At the vdW-DF3-opt1 level, NiAs-type TiSe [P63/mmc] shows a wavenumber of the lowest-lying optical phonon at the Brillouin zone centre (negative if imaginary) of 172.8 cm^-1.
According to PBEsol, GaAl2NP2 [Imm2] (at 4.5 GPa) has a wavenumber of the lowest-lying optical phonon at the Brillouin zone centre (negative if imaginary) of 122.2 cm^-1, a Tr(κ_L)/3 at room temperature of 30.07 W/mK and a Tr(κ_L)/3 at room temperature with zero isotopic mass variance of 30.67 W/mK.
At the MACE-MPA-0 (machine-learned potential) level, Ba2YAlO5 [Imma] (on the lattice of Ba2InAlO5) shows a wavenumber of the lowest-lying optical phonon at the Brillouin zone centre (negative if imaginary) of -65.61 cm^-1.
According to HSEsol, NiSnF6 [R-3] (at p = 5 GPa) has a wavenumber of the lowest-lying optical phonon at the Brillouin zone centre (negative if imaginary) of 161.7 cm^-1.
According to r2SCAN, chalcopyrite CdGeAs2 [I-42d] has a wavenumber of the lowest-lying optical phonon at the Brillouin zone centre (negative if imaginary) of 46.72 cm^-1.
At the PBEsol level, V3Cu2 [I4/mmm] (at p = 9 GPa) shows a wavenumber of the lowest-lying optical phonon at the Brillouin zone centre (negative if imaginary) of 161.3 cm^-1.
According to r2SCAN, SnC [P4_2/mnm] (uniaxially strained by +1% along [001]) has a wavenumber of the lowest-lying optical phonon at the Brillouin zone centre (negative if imaginary) of 49.67 cm^-1.
At the PET-OMAD-S (machine-learned potential) level, Mg2CuAlSe4 [I-42m] shows a wavenumber of the lowest-lying optical phonon at the Brillouin zone centre (negative if imaginary) of 64.85 cm^-1.
According to MACE-MPA-0 (machine-learned potential), Zr4TiZn [P4/mmm] (remark: doubtful: it relaxed to a cell whose proportions differ from the given one's by over 8%) has a wavenumber of the lowest-lying optical phonon at the Brillouin zone centre (negative if imaginary) of 77.35 cm^-1.
According to rVV10, hexagonal HgO (+2.4% uniaxial deformation along [0001], cell otherwise fixed) has a wavenumber of the lowest-lying optical phonon at the Brillouin zone centre (negative if imaginary) of 34.59 cm^-1.
At the PBEsol level, wurtzite AlSb shows a wavenumber of the lowest-lying optical phonon at the Brillouin zone centre (negative if imaginary) of 44.20 cm^-1, a Tr(κ_L)/3 at room temperature of 32.31 W/mK, a κ_L (⊥ c, 300 K) of 32.16 W/mK, a κ_L along the c axis at room temperature of 32.62 W/mK and a Tr(κ_L)/3 at room temperature with zero isotopic mass variance of 32.94 W/mK. Experiment gives AlSb (F-43m) a thermal conductivity of 0.6 W/(cm K) (298 K, lattice part). Experiment gives AlSb (sphalerite, F-43m) a thermal conductivity of 60 W/(m K) (300 K). Experiment gives AlSb (zincblende, F-43m) a thermal conductivity of 0.56 W/(cm K) (300 K).
According to LDA, CdSbP [C2] has a wavenumber of the lowest-lying optical phonon at the Brillouin zone centre (negative if imaginary) of 46.16 cm^-1.
At the LDA level, ordered CdS0.2Se0.8 [R3m] shows a wavenumber of the lowest-lying optical phonon at the Brillouin zone centre (negative if imaginary) of 24.75 cm^-1.
According to PET-OMAD-S (machine-learned potential), BeHg5Se4Te2 [P3m1] has a wavenumber of the lowest-lying optical phonon at the Brillouin zone centre (negative if imaginary) of 13.49 cm^-1.
At the r2SCAN level, Ga4Al2N4SbP [Cm] (+3% biaxial strain in the (100) plane) shows a wavenumber of the lowest-lying optical phonon at the Brillouin zone centre (negative if imaginary) of 97.30 cm^-1.
At the PBEsol level, Cd4SiGeO8 [F-43m] (in the unit cell of Zn4SiGeO8) shows a wavenumber of the lowest-lying optical phonon at the Brillouin zone centre (negative if imaginary) of -48.00 cm^-1, a direction-averaged optical dielectric constant of 4.269, a long-wavelength index of refraction (isotropic average) of 2.066 and a birefringence (n_e − n_o) of 0.000.